Formula, Symmetry, System, Theory, Remark, Result
Ir₂RhTe₆, "C2/m, no. 12", "Bi incorporated on the Ir sublattice, 1-in-12 replacement", DFT (r2SCAN), -, lattice constant a 20.16 Å; lattice constant b 4.049 Å; lattice constant c 5.474 Å; mean distance from the doped site to its 6 nearest neighbours 2.999 Å; change in volume per atom 2.366 %
tetragonal SiO2, I-42d, "Pb(Si) defect, 1-in-16 replacement", DFT (r2SCAN), -, lattice constant a 4.981 Å; lattice constant c 7.371 Å; mean distance from the doped site to its 4 nearest neighbours 2.037 Å; change in volume per atom 2.124 %
hexagonal Sc4AlN3, P6_3/mmc, -, HSE12s, -, elastic constant C33 312.9 GPa; elastic constant C44 109.9 GPa; Poisson's ratio (Hill average) 0.191
FeCoAs, P-62m, "Ru substituting for Fe, 1 in 9", DFT (PBEsol), -, lattice constant a 5.885 Å; lattice constant c 3.570 Å; mean distance from the doped site to its 11 nearest neighbours 2.649 Å; change in volume per atom 1.043 %
trigonal BaGa2Ge2(10-11) slab, P-3m1, film thickness 10.0 Å, TM, doubtful: it includes the strain energy of another functional's geometry, surface energy 0.44 J/m2
huntite-type LaFe3B4O12, -, "neutral Va(Fe) defect, 40-atom host supercell, chemical potentials taken from the elemental phases", DFT (r2SCAN), not the ground state, defect formation energy 8.06 eV
tetragonal Au12CuIn3, P4/mmm, "neutral Cu(In) defect (site 1 of 2), 32-atom host supercell, chemical potentials taken from the elemental phases", DFT (PBEsol), -, defect formation energy 0.52 eV
rhombohedral Ca2Ir3O8, R-3m, "Na(Ca) defect, 1-in-4 replacement", MACE-MPA-0 (machine-learned potential), -, substitution energy 3.00 eV
tetragonal Ca4BiTe2I(100) slab, I4/mmm, film thickness 9.5 Å, hybrid DFT (HSE06), -, surface energy 0.31 J/m2
hexagonal Ir3Rh(0001) slab, P6_3/mmc, film thickness 6.6 Å, r²SCAN+rVV10, -, density of states within about 0.2 eV of the Fermi level 1.685 states/eV per atom
monoclinic BaAuBiSe3(001) slab, P2_1/m, film thickness 9.1 Å, vdW-DF-cx, doubtful: it includes the strain energy of another functional's geometry, surface energy 0.47 J/m2
orthorhombic Y3GaS6, Cmc2_1, "Sn(Ga) defect, 1-in-4 replacement", TM, doubtful: it includes the strain energy of another functional's geometry, substitution energy 1.59 eV